ωB97M-V/SMD//B3LYP-D4 gives the fifth transition state in the aqueous cleavage of the Si-N bond of Si(NH2)3-NHSiH3 (a cluster model of silicon nitride) by HF with HCl (3 further explicit waters, etchant at 1 mol/L, its parts already together, associative path; at this point: H transfer) a Wiberg bond order between the central Si and the leaving N of 0.46, a charge of the central Si in Knizia's intrinsic atomic orbital scheme of 1.77 e and an IAO charge q(N) of the leaving atom of -0.94 e.